DFT results

- AsCu6N [Fm-3m, no. 225]: HSE06 volume per atom 18.6 Å^3/atom
- AlBaInPd [R3m, no. 160]: PBEsol N(E) within ~0.2 eV of E_F 0.853 states/eV per atom, ⟨v_F⟩ 3.770 10⁵ m/s, VRH shear modulus G 22.89 GPa, E_VRH 59.76 GPa, elastic stiffness coefficient c11 104.7 GPa, elastic stiffness coefficient c12 38.36 GPa
- Bi2GeS [I-42d]: PBEsol N(E) within ~0.2 eV of E_F 0.486 states/eV per atom
- C2HfN2Nb3 [P3m1, no. 156]: PBEsol room-temperature resistivity 44.0 μΩ·cm
- I6Li2Te [P-31m, no. 162]: optB88-vdW volume per atom 35.3 Å^3/atom
- ScSi [Pnma, no. 62]: r2SCAN volume per atom 18.1 Å^3/atom
- LaNiP [I41md, no. 109], at the lattice parameters of LaNiAs: r2SCAN (remark: without LO-TO splitting) highest phonon wavenumber at q = 0 (without LO–TO splitting) 267 cm^-1
- Ga2SeTe2 [Imm2, no. 44]: MACE-MPA-0 (machine-learned potential) lowest ω_opt(Γ) (< 0 if imaginary) 40.68 cm^-1
- Cu2SrTe2 [I4/mmm, no. 139], uniaxial [100] strain of -1.2%: BLYP calculated lowest direct bandgap 0.528 eV
- V3AuCu [I4mm]: PET-OMat-S (machine-learned potential) VRH shear modulus G 49.89 GPa, E_VRH 136.3 GPa, elastic stiffness coefficient c11 234.2 GPa, elastic stiffness coefficient c12 138.3 GPa, elastic stiffness coefficient c13 135.2 GPa, elastic stiffness coefficient c33 239.0 GPa
- Ge4SnSi2C [Pm]: PBEsol volume per atom 20.0 Å^3/atom
- Al3Ga5Se7Te [P3m1, no. 156], (0001) biaxial strain, ε = -1.5%: SCAN calculated E_g 0.50 eV
- MoSi4Ti [P4/mmm, no. 123]: r2SCAN volumetric mass density 5.189 g/cc, mean NN distance 2.616 Å, lattice constant a 3.187 Å, lattice constant c 8.073 Å, mean bond length between the Ti site and its 10 nearest neighbours 2.668 Å
- Mg4Au3Ga [P4/mmm]: r²SCAN+SOC formation energy from the elements -0.50 eV per atom
- NbPd2V [P4/mmm, no. 123], at the lattice parameters of TaNbPd2: rMS-RPBEl N(E) within ~0.2 eV of E_F 0.958 states/eV per atom, ⟨v_F⟩ 3.730 10⁵ m/s
- Mg4SnZn [P4/mmm, no. 123]: PET-OMAD-S (machine-learned potential) volume per atom 23.8 Å^3/atom
- SnSi5C4Ge2 [P3m1]: vdW-DF-cx N(E) within ~0.4 eV of E_F 0.143 states/eV per atom
- AlCo4Ga5Ir2 [I4/mmm, no. 139]: r2SCAN volumetric mass density 11.14 g/cc, mean NN distance 2.495 Å, lattice constant a 4.121 Å, lattice constant c 17.48 Å, Al–neighbour distance averaged over the 14 closest atoms 2.652 Å, Ga–neighbour distance averaged over the 14 closest atoms 2.700 Å
- Au2LaP2Sr [P-3m1, no. 164], uniaxial [11-20] strain of -2.4%: HSE06 volume per atom 22.5 Å^3/atom
- Cs2HfCl2I4 [C2/m]: r2SCAN formation energy from the elements -1.84 eV per atom
- HgSc2SeTe3 [P1, no. 1]: vdW-DF2 volume per atom 38.8 Å^3/atom
- NaSr2RbCl6 [R3]: DD-r²SCANH calculated lowest direct bandgap 8.826 eV
- LaLuO7Si2 [C2, no. 5]: MGGAC (remark: doubtful) hole effective mass (harmonic mean over directions) 2.013 mₑ
- ScTeZr [P4/nmm, no. 129]: MACE-MPA-0 (machine-learned potential) lowest ω_opt(Γ) (< 0 if imaginary) 67.85 cm^-1